According to PBEsol ΔSCF on r2SCAN+rVV10 geometries, an O atom (in C2HO3Ru; bonded to C; one of 2 alike) of the adsorbed product of the step O-Ru(C5H5)(CO)2* + H2O → O-Ru(OH)(CO)2* + CpH (earlier: RuCpEt(CO)2 binds at O-H and loses Et as C2H6) on α-cristobalite SiO2(101) with 4.9 single silanols per nm² (coverage 0.61 per nm²) (remark: its lab check passed, but had no case like this; the product may have lower forms) has an EB(O 1s) (adsorbate-free surface E_vac = 0, calibrated to one experimental line) of 539.92 eV and an O 1s binding energy shift relative to the substrate peak of 1.98 eV.